According to N12, RuAl2 [I4/mmm] (+1.5% uniaxial strain along [001]) has a lowest ω_opt(Γ) (< 0 if imaginary) of 233.3 cm⁻¹.

At the PBEsol level, TiAl4GeO10 [Amm2] shows a lowest ω_opt(Γ) (< 0 if imaginary) of 164.5 cm⁻¹, a mean clamped-ion dielectric constant of 3.800 and a static refractive index n(0) averaged over directions of 1.950.